When Ni at the coincidence interface of Ir(111) with Si-terminated 3C-SiC(111) (one solute atom per 0.77 nm², matched at 4:3 surface cells, rotated by 30°, SiC strained by 1.9% and 1.9%) is calculated with r²SCAN (remark: not checked against measurements; an idealized interface, with no sites tried inside the SiC; the conductor would break within itself first), the free-surface segregation energy of a solute from a substitutional site in bulk Ir to the Ir fracture surface (negative if bound) is -0.25 eV. We ran r²SCAN on Mo at the Ir(111)/α-Al2O3(0001) coincidence interface with Al-terminated α-Al2O3 (solute coverage 1 atom per 0.77 nm², 3:1 coincidence cell, 30° rotation, Al2O3 strained -1.1% and -1.1%) (remark: not checked against measurements; an idealized interface, with no sites tried inside the Al2O3; the cell's two interfaces act on each other across the thin layer) and found that its free-surface segregation energy of a solute from a substitutional site in bulk Ir to the Ir fracture surface (negative if bound) is -0.33 eV. We ran r2SCAN+rVV10 on P impurity at the coincidence-matched Ir(111)/bilayer-graphene heterointerface (interfacial area of 0.83 nm² per solute, 13:16 surface-cell matching, rotated 13.9°, strains of -0.5% and -0.5% applied to the graphene) (remark: not checked against measurements; an idealized interface, with no sites tried inside the graphene) and found that its free-surface segregation energy from a substitutional site in bulk Ir (negative if bound) (solute on the graphene fracture surface) is 2.11 eV.